Calculated properties

transition-state theory on r2SCAN+rVV10 run on a-HfO2 with a surface OH coverage of 6.7 per nm², reaction O-[C6H15Si]* + Hf(NMe2)4 → O-Hf(NMe2)3* + [C6H15Si]NMe2 (Hf(NMe2)4 = tetrakis(dimethylamido)hafnium) at a full inhibitor layer of butyl(dimethylamino)dimethylsilane (bound by SiMe2(nBu)(NMe2) + H* → SiC6H15* + C2H7N; 2.5 per nm²), 1.19 nm² slab cell, gas phase at 10 Pa (remark: not checked against measurements; from a constrained structure, not a true saddle; one patch of a glass that a learned potential made; the final products' energy is unknown; with estimated vibrations) finished: log10 of the net rate per site in s⁻¹, ignoring competing reactions (150 °C) = -50.8, log10 of the net rate per site in s⁻¹, ignoring competing reactions (250 °C) = -42.5, log10 of the net rate per site in s⁻¹, ignoring competing reactions (350 °C) = -36.9